Simulation summary

Calculations on monoclinic Co2RhTe6 in #12 with r²SCAN yield a magnetic moment of 0.00 Bohr magnetons per atom.
With r²SCAN, we obtain for Cu2GaAlO4 in P-3m1 an average Cu Bader charge of 0.58 e, an average Ga Bader charge of 2.00 e, an average Al Bader charge of 2.58 e and an average O Bader charge of -1.43 e.
Calculations on tetragonal Y2ZrP3 in #139 with r²SCAN yield an average Y Bader charge of 1.80 e, an average Zr Bader charge of 1.85 e and an average P Bader charge of -1.82 e.
Calculations on tetragonal Ca2TiPd3Sb4 in #115 with r²SCAN yield a number of electrons in occupied 5p states per Sb atom of 3.8 and an occupied Sb 5p band centre relative to EF of -3.47 eV.
With r²SCAN, we obtain for orthorhombic ZrPd5 in #65 a C44 of 92.9 GPa, a C55 of 88.3 GPa and a C66 of 92.8 GPa.
Calculations on Y2Fe2Sn2C in C2/m with r²SCAN yield a C44 of 73.5 GPa, a C55 of 50.2 GPa, a C66 of 43.7 GPa, a C15 of 10.4 GPa, a C25 of 2.8 GPa and a C35 of -1.1 GPa.
Calculations on orthorhombic MnPd2Zn in #47 with r²SCAN yield a plasma frequency of 3.91 eV, an rms electron group velocity at EF of 6.20 ×10⁵ m/s, an interconnect figure of merit ρλ of 21.9 ×10⁻¹⁶ Ω m², a lowest plasma frequency ωp of 3.38 eV, an ωp,max of 4.39 eV and a product of bulk resistivity and mean free path (ρ0λ) along the optimal axis of 17.8 ×10⁻¹⁶ Ω m².
Calculations on rhombohedral Tl3Ce3ScS8 in #166 with r2SCAN+rVV10 yield a calculated energy gap of 0.00 eV.